{"formula": "calcium-ferrite-type CaGa2O4", "case": "negative charge carriers (e⁻)", "xc": "r2SCAN + SOC", "600 K Seebeck coefficient when doped to 1e+18 carriers per cubic centimeter [μV K⁻¹]": -439, "600 K Seebeck coefficient when doped to 1e+19 carriers per cubic centimeter [μV K⁻¹]": -246, "600 K Seebeck coefficient when doped to 1e+20 carriers per cubic centimeter [μV K⁻¹]": -89}
{"formula": "Hg2ZnS3", "sg": "Cmc21", "case": "holes", "xc": "r2SCAN + SOC", "remark": "The undoped crystal's own electrons and holes change the coefficient by 10 μV/K or more up to 10¹⁸ per cm³ at 600 K and up to 10¹⁹ at 900 K, and the second set's often at heavier doping and lower temperature too. Those values, of which some even have their sign reversed, hang on the gap, and on giving electrons and holes the same relaxation time. r2SCAN usually makes a gap too narrow. HSE06 gives these bands a gap of 1.25 eV", "600 K Seebeck coefficient when doped to 1e+18 carriers per cubic centimeter [μV K⁻¹]": 622, "600 K Seebeck coefficient when doped to 1e+19 carriers per cubic centimeter [μV K⁻¹]": 443, "600 K Seebeck coefficient when doped to 1e+20 carriers per cubic centimeter [μV K⁻¹]": 254, "600 K Seebeck coefficient when doped to 1e+21 carriers per cubic centimeter [μV K⁻¹]": 104}